Computed values

Ba2O6TiZr in Fm-3m, (Ti_Zr + Zr_Ti) defect complex, charge: 0
functional: DFT-r2SCAN
ΔE for site exchange of a nearby atom pair: 0.25 eV

BaF7P in P-1, Ho incorporated on the Ba sublattice (Ho_Ba)
functional: DFT-HSE06
remark: 4f levels left out
(-1/+1) transition level above the valence band: 5.62 eV
(-1/+1) transition level below the conduction band: 3.07 eV

S2Si in P2_1/c, Si antisite on the S site (Si_S), Wyck. 4e, frac. coords 0.23 0.61 0.51, defect's lowest-energy growth limit
functional: r²SCAN+rVV10 with HSE06 band edges
remark: further charges may be stable
formation energy ΔE_f with the Fermi level at the center of the bandgap: 2.62 eV

cubic RuTe2, Sb incorporated on the Te sublattice (Sb_Te)
functional: r²SCAN with HSE06 band edges
acceptor ionization energy (-1/0): 0.03 eV
(-1/0) acceptor level below the conduction band: 0.71 eV

BaZr0.762Sn0.238O3 in Pm-3m, randomly substituted solid solution
functional: DFT-r2SCAN
E_form: -3.3 eV/atom

zircon-type ScAsO4 in I41/amd, Mn on Sc's site
functional: r²SCAN with HSE06 band edges
remark: further charges may be stable
unpaired electron count at charge +1: 3
unpaired electron count at charge 0: 4
unpaired electron count at charge -1: 5
unpaired electron count at charge -4: 4

cubic O3Y2, Si incorporated on the Y sublattice paired with Si incorporated on the Y sublattice (Si_Y–Si_Y)
functional: DFT-HSE06
net spin magnetic moment m_s at defect charge +3: 1 μB
net spin magnetic moment m_s at defect charge +2: 0 μB

CaNiPt in Imma, (1 1 0) slab, top layer a half-occupied layer of Ca, then NiPt
functional: DFT-r2SCAN
electron work function: 3.2 eV

Ag4Ge2MnS7 in Cc, (1 1 -1) slab, top layer S, then Ag, from the bulk band edges
functional: DFT-r2SCAN
E_vac − E_VBM: 5.9 eV

SeZn, Ge diffusing interstitially, charge state 0
functional: DFT-r2SCAN
remark: this method missed its lab check
3D migration barrier: 0.57 eV

GeLi2S4Sr in I-42m, H interstitial (H_i)
functional: DFT-HSE06
(-1/+1) transition level above the valence band: 2.20 eV
(-1/+1) transition level below the conduction band: 1.04 eV

ferroelectric LiTaO3 in R3c, Ti on Li's site
functional: DFT-HSE06
(+2/+3) triple donor level above the valence band: 3.62 eV
(+2/+3) triple donor level below the conduction band: 1.78 eV
(+1/+2) double donor level above the valence band: 4.66 eV
(+1/+2) double donor level below the conduction band: 0.74 eV

BaO8Sr2V2 in R-3m, (01-15) slab, top layer 3 O, then O, from the bulk band edges
functional: DFT-HSE06
E_vac − E_VBM: 7.6 eV

F5FeSr in P2_1/c, (0 0 1) slab, top layer F, then F and F
functional: r²SCAN+U
specific surface energy: 0.5 J/m²

O5SiSrTi in C2/c, Sr vacancy (V_Sr)
functional: r²SCAN with HSE06 band edges
remark: further charges may be stable
unpaired electron count at charge +4: 0.00
unpaired electron count at charge +2: 0.00
unpaired electron count at charge -1: 1
unpaired electron count at charge -2: 0.00

thoreaulite (O6SnTa2), (1 1 0) slab, top layer a half-occupied layer of O, then Ta, 2 O, Sn, O, O and O, from the bulk band edges
functional: DFT-HSE06
CBM depth below vacuum: 3.0 eV